Calculated properties

[DFT-r2SCAN] Ba8In2Sn in C2/m: ΔEf = -0.44 eV per atom
[r2SCAN+rVV10] Rb2NaTaS4 in P-1: ΔEf = -1.45 eV per atom
[r2SCAN+rVV10] RbNaIn2Br6 in R3: ΔEf = -1.27 eV per atom
[r2SCAN+U] Mg30NiFeO32 in P4/mmm: ΔEf = -2.94 eV per atom
[r2SCAN+U+rVV10] TlAgMnBr6 in P312: ΔEf = -0.73 eV per atom
[r2SCAN+rVV10] KRaP in Pnma: ΔEf = -0.79 eV per atom
[DFT-r2SCAN] V4MoFe3 in Pmmm: ΔEf = -0.06 eV per atom
[DFT-r2SCAN] Ni4AuN in C2/c: ΔEf = 0.05 eV per atom